DFT results

formula & symmetry & case & functional & remark & result \\
\hline
CdTe & F-43m & in tension along [221], other stresses relaxed & RPBE & - & Cauchy stress at 1% tensile strain 0.40 GPa; Cauchy stress at 2.5% tensile strain 0.96 GPa; Cauchy stress at 5% tensile strain 1.88 GPa; Cauchy stress at 7.5% tensile strain 2.69 GPa; Cauchy stress at 10% tensile strain 3.35 GPa; Cauchy stress at 12.5% tensile strain 3.86 GPa \\
NbAl$_{3}$ (niobium trialuminide) & I4/mmm & D022 structure, under a constant hydrostatic pressure of 4 GPa, in tension along [001], other stresses relaxed, stress and strain counted from the hydrostatic state & DFT (r2SCAN) & past the first instability in r2SCAN & Cauchy stress at 32.5% tensile strain 35.8 GPa \\